Calculated properties

| Compound | Space group | System | Functional | Remark | Result | measured |
|---|---|---|---|---|---|---|
| TaNbAs2 | Imm2 | +1% biaxial strain in the (001) plane, other dimensions held | PET-OMat-S (machine-learned potential) | without LO-TO splitting | ω_max(Γ) 260 cm^-1 | - |
| In2ScAlO6 | P-6m2 | - | SevenNet-0 (machine-learned potential) | - | ΔE_f -2.41 eV per atom | - |
| InY3Al2N6 | P3m1 | - | PBEsol | - | theoretical VBM–CBM gap 1.32 eV | - |
| HfTiSiGe | Pm | - | PBEsol | - | average volume per atom 16.2 Å³/atom | - |
| hcp Cu | - | -1.6% biaxial strain in the (0001) plane | PBE | - | average DOS within approximately ±0.2 eV of the Fermi level 0.336 states/eV per atom; average Fermi velocity 9.916 10⁵ m/s; elastic strain energy 5.796 meV per atom; direction-averaged in-plane stress σ_ip (positive for tension) -4.779 GPa | - |
| SiSn | Pmma | -2.4% biaxial strain in the (100) plane | vdW-DF-C09 | without LO-TO splitting | ω_max(Γ) 413 cm^-1 | - |
| Pt6GeSi2 | P-62m | +2% biaxial strain in the (0001) plane | PBE | doubtful | elastic strain energy 4.092 meV per atom | - |
| WC | P63mc | - | PET-OMat-S (machine-learned potential) | - | ΔE_f 0.48 eV per atom | WC (P-6m2): formation enthalpy -40.166 kJ/mol (298 K) |